aniline adsorbed on bare tetragonal SrTiO3(001), TiO2-ended (coverage 0.83 per nm², intact) was studied in RPBE-D3//r2SCAN+rVV10 (remark: the real surface's reconstruction is left out), where its adsorption energy E_ads (negative = exothermic) equals -1.35 eV.
Within rev-vdW-DF2//r2SCAN+rVV10, EtOH adsorbed on α-quartz SiO2(0001) with 9.7 F per nm² (coverage 0.70 per nm², intact) (remark: not checked against measurements) is found to have an adsorption energy E_ads (negative = exothermic) of -0.41 eV.
Within rev-vdW-DF2, MoF5 on the Si-terminated (112) surface of tetragonal MoSi2 bearing 6.5 CH3 species per nm² (1.24 nm² cell) (remark: this method missed its lab check on clean surfaces; the surface itself rearranges; the layer rearranges into a higher form than its reference, and a lower one may exist; the layer has a lower arrangement that the search missed; may include a further rebuilding of the surface) is found to have an E_ads (negative if bound) of -0.98 eV and a change in adsorbate binding energy from the clean surface (positive = weakened, negative = strengthened) of 1.78 eV.
CoCp2 adsorbed on fluorinated rutile TiO2(110), with 5.2 terminal F and 5.2 bridging F per nm² (coverage 0.87 per nm², intact) was studied in HSE06-D3//r2SCAN+rVV10 (remark: not checked against measurements; a self-trapped state could be lower; the gap nearly closes, so it's sensitive to the cell and method; depends on the slab's thickness; the surface is metastable, as it has a lower form), where its adsorption energy E_ads (negative = exothermic) equals -2.29 eV.
C₆H₅NH₂ on a clean InAs(110) slab (coverage 0.64 per nm², intact) was studied in HSE06-D3//r2SCAN+rVV10 (remark: the same calculation in r2SCAN+rVV10 missed its lab check), where its adsorption energy E_ads (negative = exothermic) equals -1.36 eV.
Al(CH3)2Cl on the Al/Sc-terminated (111) surface of Al3Sc at an initial N(CH3)2 coverage of 4.3 nm⁻² (1.16 nm² cell) was studied in optB88-vdW//rev-vdW-DF2 (remark: the same calculation in rev-vdW-DF2 missed its lab check on clean surfaces; the surface itself rearranges; the layer rearranges into a higher form than its reference, and a lower one may exist; an adsorbed state may be short-lived), where its E_ads (negative if bound) equals -1.41 eV and its change in adsorbate binding energy from the clean surface (positive = weakened, negative = strengthened) equals 0.07 eV.
WCl5 adsorption on fluorinated β-Ga2O3(010) (2.9 F_t and 8.7 F_br per nm²) (coverage 0.73 per nm², intact) was studied in HSE06-D3//r2SCAN+rVV10 (remark: not checked against measurements; the surface is metastable, as it has a lower form; at best metastable, as a reacted form is lower in r2SCAN+rVV10; a bond of the surface opens), where its adsorption energy E_ads (negative = exothermic) equals -2.27 eV.
Within optB88-vdW//rev-vdW-DF2, atomic Cl adsorbed on Si-terminated TaSi2(10-12) precovered with 5.2 Cl per nm² (1.53 nm² cell) (remark: the same calculation in rev-vdW-DF2 missed its lab check on clean surfaces) is found to have an E_ads (negative if bound) of -3.56 eV and a change in adsorbate binding energy from the clean surface (positive = weakened, negative = strengthened) of 0.01 eV.
Within optB88-vdW//rev-vdW-DF2, Al(CH3CH(CH2)CH3)2F adsorbed on the Al-terminated NiAl(100) surface (remark: the same calculation in rev-vdW-DF2 missed its lab check; some starts fell apart, so it may be short-lived) is found to have an E_ads (negative if bound) of -2.57 eV and an E_f (vs. Al(s), CH4(g), HF(g), H2(g)) of 0.97 eV.
Within r2SCAN+rVV10//rev-vdW-DF2, IrF6 adsorbed on the mixed aluminum/iridium-terminated (110) face of IrAl already covered with 9.8 fluorine atoms per square nanometer (1.02 nm² cell) (remark: the same calculation in rev-vdW-DF2 missed its lab check on clean surfaces; the surface itself rearranges; an adsorbed state may be short-lived; it may split as it lands; the layer has a lower arrangement that the search missed; the search may have missed a lower arrangement of the layer; may include a further rebuilding of the surface) is found to have an E_ads (negative if bound) of -5.48 eV.
the CHF3 adsorption complex on clean Pd(111) (coverage 0.95 per nm², intact) was studied in rev-vdW-DF2 (remark: the same calculation in r2SCAN+rVV10 missed its lab check), where its adsorption energy E_ads (negative = exothermic) equals -0.20 eV.
Al(N(CH3)2)F2 adsorbed on the Al-terminated (110) surface of D0₂₃ ZrAl3 was studied in RPBE//rev-vdW-DF2 (remark: the same calculation in rev-vdW-DF2 missed its lab check), where its E_ads (negative if bound) equals -1.68 eV and its ΔE_f (vs. Al(s), CH4(g), NH3(g), HF(g), H2(g)) equals -2.07 eV.
AlEt3 adsorbed on bare AlN(10-10) (coverage 1.08 per nm², intact) was studied in r2SCAN+rVV10 (remark: not checked against measurements; partly dissociated, with a bond stretched by over 18%; counts from the monomer, though the vapour can be largely dimers; at best metastable, as a reacted form is lower in r2SCAN+rVV10), where its adsorption energy E_ads (negative = exothermic) equals -3.55 eV.
MoO2Br2 adsorbed on the Mo(321) surface precovered with 10.8 × 10^14 O atoms/cm² (1.11 nm² cell) was studied in r2SCAN+rVV10//rev-vdW-DF2 (remark: the same calculation in rev-vdW-DF2 missed its lab check on clean surfaces; the layer rearranges into a higher form than its reference, and a lower one may exist), where its E_ads (negative if bound) equals -3.96 eV.
Within RPBE-D3//r2SCAN+rVV10, hexafluorobutadiene adsorbed on bare bixbyite Y2O3(111) (coverage 0.52 per nm², intact) (remark: not checked against measurements; at best metastable, as a reacted form is lower in r2SCAN+rVV10) is found to have an adsorption energy E_ads (negative = exothermic) of -2.05 eV.
Mo(CO)6/aminated m-HfO2(001) (3.8 μ-NH2 and 3.8 μ-OH per nm²) (coverage 0.95 per nm², intact) was studied in HSE06-D3//r2SCAN+rVV10 (remark: not checked against measurements; the surface is metastable, as it has a lower form), where its adsorption energy E_ads (negative = exothermic) equals -0.76 eV.